{"formula": "the gas-phase dissociative ionization e⁻ + Pb(OH) → Pb⁺ + OH + 2 e⁻", "xc": "CCSD(T)//ωB97X-D3(BJ)", "remark": "not checked against measurements", "thermochemical onset at 0 K [eV]": 9.85}
{"formula": "the gas-phase dissociative ionization e⁻ + SiH3Ph → SiH2Ph + H⁺ + 2 e⁻", "xc": "ωB97M-V//ωB97X-D3(BJ)", "remark": "not checked against measurements", "thermochemical onset at 0 K [eV]": 17.31}
{"formula": "electron-impact ion-pair formation from gas-phase CrOF2 giving CrF2⁺ and O⁻", "xc": "PBE0-D3(BJ)//ωB97X-D3(BJ)", "remark": "not checked against measurements", "thermochemical onset at 0 K [eV]": 13.00}
{"formula": "gas-phase dissociative electron attachment e⁻ + NbEtF4 → NbEtF3⁻ + F", "xc": "PBE0-D3(BJ)//ωB97X-D3(BJ)", "remark": "not checked against measurements; a ground state's spin is unsure", "thermochemical onset at 0 K [eV]": 4.46}
{"formula": "the gas-phase dissociative ionization e⁻ + SiCl3(NEt2) → SiCl2(NEt2) + Cl⁺ + 2 e⁻", "xc": "ωB97M-V//ωB97X-D3(BJ)", "remark": "not checked against measurements", "thermochemical onset at 0 K [eV]": 17.81}
{"formula": "gas-phase negative ion formation via e⁻ + SnH2F2 → SnH2F + F⁻", "xc": "CCSD(T)//ωB97X-D3(BJ)", "remark": "not checked against measurements", "thermochemical onset at 0 K [eV]": 1.78}
{"formula": "gas-phase dissociative electron attachment e⁻ + Zn(SMe) → Zn + SMe⁻", "xc": "r2SCAN-D4//ωB97X-D3(BJ)", "remark": "not checked against measurements", "thermochemical onset at 0 K [eV]": -0.59}
{"formula": "the gas-phase dissociative ionization e⁻ + SiMe3(vinyl) → SiMe3 + C2H3⁺ + 2 e⁻", "xc": "CCSD(T)//ωB97X-D3(BJ)", "remark": "not checked against measurements", "thermochemical onset at 0 K [eV]": 12.92}
{"formula": "gas-phase dissociative electron attachment e⁻ + SiCpCl → SiCp⁻ (rearranged) + Cl", "xc": "B2GP-PLYP-D3(BJ)//ωB97X-D3(BJ)", "remark": "not checked against measurements; a ground state's spin is unsure", "thermochemical onset at 0 K [eV]": 3.91}
{"formula": "gas-phase dissociative ionization e⁻ + Zn(NEtMe) → Zn + NEtMe⁺ (rearranged) + 2 e⁻", "xc": "PBE0-D3(BJ)//ωB97X-D3(BJ)", "remark": "not checked against measurements", "thermochemical onset at 0 K [eV]": 5.66}
{"formula": "the gas-phase dissociative ionization e⁻ + Ir(PF3)4 → Ir(PF3)3⁺ + PF3 + 2 e⁻", "xc": "ωB97M-V//ωB97X-D3(BJ)", "remark": "not checked against measurements", "thermochemical onset at 0 K [eV]": 9.17}
{"formula": "gas-phase EI fragmentation GaFI2 + e⁻ → [GaFI]⁺ + I + 2e⁻", "xc": "CCSD(T)//ωB97X-D3(BJ)", "remark": "not checked against measurements", "thermochemical onset at 0 K [eV]": 10.90}